a near-interface Si dangling bond with two Si and one Ge back-bonds at SiO<sub>2</sub> on Si-strained Si<sub>0.5</sub>Ge<sub>0.5</sub>(001) (0.8 Å into the Si0.5Ge0.5 from interface 2, total charge 0, reaction: Si-H + HF → Si-F + H2) was studied in r²SCAN (remark: one path at one site in one model; the reactants have a lower arrangement; only H's modes are counted; not checked against measurements), where its zero-point energy of the transition state minus that of the reactant state, with hydrogen equals -0.120 eV, its ZPE(TS) − ZPE(initial state), D isotope equals -0.085 eV, its zero-point correction to the reverse barrier with hydrogen equals -0.028 eV, its ΔE<sub>ZPE</sub>,rev (D) equals -0.020 eV, its ZPE correction to the reaction energy (H) equals -0.091 eV and its difference in zero-point energy between products and reactants, with deuterium equals -0.065 eV.

Within r²SCAN, oxygen vacancy near the interface of silicon (001) with HfSiO<sub>4</sub> (2.7 Å into the amorphous HfSiO4 from interface 1, the upper (001) face of Si against HfSiO4, total charge +1, reaction: H in the O vacancy → the vacancy + H on a nearby anion) (remark: one path at one site in one model; the products have a lower arrangement; only H's modes are counted; not checked against measurements) is found to have a zero-point energy of the transition state minus that of the reactant state, with hydrogen of 0.039 eV, a ZPE(TS) − ZPE(initial state), D isotope of 0.028 eV, a zero-point correction to the reverse barrier with hydrogen of -0.038 eV, a ΔE<sub>ZPE</sub>,rev (D) of -0.027 eV, a ZPE correction to the reaction energy (H) of 0.078 eV and a difference in zero-point energy between products and reactants, with deuterium of 0.055 eV.

Within r²SCAN, a near-interface Si dangling bond with two O and one Si back-bonds at SiO<sub>2</sub> on Si(110) (1.4 Å into the amorphous SiO2 from interface 1, total charge 0, reaction: Si-F + H2O → Si-OH + HF) (remark: one path at one site in one model; a route with other bond changes is lower; the products have a lower arrangement; only H's modes are counted, with one too many at the saddle; not checked against measurements) is found to have a zero-point energy of the transition state minus that of the reactant state, with hydrogen of -0.118 eV, a ZPE(TS) − ZPE(initial state), D isotope of -0.083 eV, a zero-point correction to the reverse barrier with hydrogen of -0.082 eV, a ΔE<sub>ZPE</sub>,rev (D) of -0.058 eV, a ZPE correction to the reaction energy (H) of -0.036 eV and a difference in zero-point energy between products and reactants, with deuterium of -0.026 eV.

a Si dangling bond bonded to three C atoms near the interface between nitrided SiO<sub>2</sub> and the polar faces of 4H-SiC (0.7 Å into the 4H-SiC from interface 1, the Si face, (0001), of 4H-SiC against nitrided SiO2, total charge -1, reaction: Si-H + H in a bond of the channel → bare Si + H2) was studied in r²SCAN (remark: one path at one site in one model; only one step of a longer route, starting from an intermediate; only H's modes are counted; the same calculation in HSE06 missed its lab check), where its zero-point energy of the transition state minus that of the reactant state, with hydrogen equals -0.064 eV, its ZPE(TS) − ZPE(initial state), D isotope equals -0.045 eV, its zero-point correction to the reverse barrier with hydrogen equals -0.003 eV, its ΔE<sub>ZPE</sub>,rev (D) equals -0.002 eV, its ZPE correction to the reaction energy (H) equals -0.061 eV and its difference in zero-point energy between products and reactants, with deuterium equals -0.043 eV.